[r²SCAN] Ba7MoNb4O20 (space group P3m1): electron mass m* in the basal (ab) plane = 16 m₀
[r²SCAN shifted to the HSE06 gap] Al3CaEuO7 (space group P21): refractive index at 589 nm in a direction 18° from the a axis = 1.72, 589 nm refractive index for polarization 18° off the c-axis = 1.75, n (E ∥ b, λ = 589 nm) = 1.77
[r²SCAN] BiPd6Zn (space group P4/mmm): nearest-neighbour Pd–Pd distance = 2.73 Å, distance between the nearest palladium and zinc atoms = 2.73 Å, distance between the nearest palladium and bismuth atoms = 2.83 Å
[r²SCAN+U] Al2CaF4H2MnNa2O10P2 (space group P-1): T_MF = 5.4 K, Weiss temperature θ_W = -5.4 K, magnon bandwidth = 0.56 meV, maximum magnon velocity = 0.46 km/s, slowest spin-wave velocity v_sw = 0.02 km/s
[HSE] CoP3O9 (space group P-1): size of the largest magnetic moment inside any cobalt atomic sphere = 3.11 Bohr magnetons, size of the largest magnetic moment inside any oxygen atomic sphere = 0.14 Bohr magnetons
[r²SCAN] α-PdSn2: worst-axis ρ_0λ = 27.0 ×10⁻¹⁶ Ω m²
[r²SCAN+rVV10] PaRb2Te4Tl (space group P2/m): principal component of the electric field gradient at the thallium site = -2.60 ×10²¹ V/m², thallium electric field gradient (EFG) asymmetry parameter = 0.82
[r²SCAN] Ca2O8Ti3 (space group P63mc): electron density-of-states effective mass = 5.3 m₀, effective density of states in the conduction band at 300 K = 3.1e+20 cm^-3, energy separation between the two lowest conduction bands = 0.00 eV, hole effective mass m_p* = 6.9 m₀, density of states effective mass of holes = 19 m₀, effective density of states in the valence band at 300 K = 2.1e+21 cm^-3